- HCOOH* → HCOO* + H* on Ru(10-15) at a DMBD precoverage of 1.2 nm⁻², 1.69 nm² cell, dmbd: 2,3-dimethylbutadiene: harmonic transition-state theory on optB88-vdW//rev-vdW-DF2 (remark: the same calculation in rev-vdW-DF2 missed its lab check on clean surfaces' barriers) log10 of the backward rate constant in s⁻¹ (300 °C, per site at unit coverages) -1.6